Simulation summary

Compound & System & Functional & Remark & Result \\
\hline
I transfer from adsorbed SiF$_2$I to the Si/Ti-terminated C54-TiSi$_2$(131) surface (unit cell with a < b < c) to give SiF$_2$* and I* & - & rev-vdW-DF2 & this method missed its lab check & forward activation barrier from the adsorbed reactant 0.03 eV \\
HI(a) → H(a) + I(a) on the (111) face of rhodium precovered with iodine at 6.0 atoms/nm² & in-plane cell area 1.01 nm² & RPBE//rev-vdW-DF2 & the saddle is mainly another motion than the bond's breaking; the reactant is unbound in this method, so this means little & forward activation barrier from the adsorbed reactant 0.22 eV \\
surface dissociation step N$_2$(ad) → 2 N(ad) on iridium(111) with a pre-existing fluorine coverage of 13.6 atoms per nm² & in-plane cell area 1.03 nm² & RPBE//rev-vdW-DF2 & the barrier may be too high, as the path starts above the reactants' lowest state & forward activation barrier from the adsorbed reactant 3.92 eV; reverse E$_a$ relative to isolated adsorbed products 0.83 eV; apparent activation barrier, referenced to the gas-phase reactant 3.64 eV; transition-state destabilization relative to the clean surface, both energies referenced to the gas (positive = less stable) 1.05 eV \\
decomposition of surface-bound CH$_2$CH to surface-bound C$_2$H$_2$ and hydrogen adatom on Mo(111) & - & r²SCAN+rVV10//rev-vdW-DF2 & the same calculation in rev-vdW-DF2 missed its lab check & forward activation barrier from the adsorbed reactant 0.19 eV \\
decomposition of surface-bound CHCO to surface-bound CHC and oxygen adatom on Ru(0001) & - & RPBE//rev-vdW-DF2 & - & forward activation barrier from the adsorbed reactant 1.41 eV \\
bond scission in SiHN(C(CH$_3$)(NCH(CH$_3$)$_2$))(CH(CH$_3$)$_2$)* giving iPr-amd* + SiH* on NiSi(111) with mixed Ni/Si termination & iPr-amd: N,N'-diisopropylacetamidinate & r²SCAN+rVV10//rev-vdW-DF2 & the same calculation in rev-vdW-DF2 missed its lab check; the surface itself rearranges; the saddle has no imaginary mode on a rigid slab & forward activation barrier from the adsorbed reactant 0.50 eV \\
elementary step Al(Me-AMD)I* → Al(Me-AMD)* + I* over the Al–Ni-terminated (110) surface of NiAl & Me-amd: N,N'-dimethylacetamidinate & r²SCAN+rVV10//rev-vdW-DF2 & the same calculation in rev-vdW-DF2 missed its lab check; the saddle has no imaginary mode on a rigid slab & forward activation barrier from the adsorbed reactant 0.11 eV \\
the reaction SiH2Cl* → SiHCl* + H* on Si-terminated NbSi2(10-12) & - & r²SCAN+rVV10//rev-vdW-DF2 & the same calculation in rev-vdW-DF2 missed its lab check & forward activation barrier from the adsorbed reactant 0.16 eV \\
reaction Ti(CH3CH(CH3)O)3(NH)* → Ti(CH3CH(CH3)O)3* + NH* on N/Ti-terminated TiN(100) & - & r²SCAN+rVV10//rev-vdW-DF2 & the same calculation in rev-vdW-DF2 missed its lab check & forward activation barrier from the adsorbed reactant 2.40 eV \\
reaction CCCCC* → CCCC* + C* on the Si-terminated tetragonal MoSi$_2$(112) surface & - & RPBE//rev-vdW-DF2 & the surface itself rearranges & forward activation barrier from the adsorbed reactant 1.90 eV \\